First-principles data

Formula, Space group, System, Theory, Substitution energy [eV]
D03 Fe3Al, -, "Hf replacing Al, 1 out of 8", DFT (PBEsol), 0.76
trigonal SrRuTeO6, P312, "F replacing O, 1 out of 18", HSE06 hybrid DFT, -0.46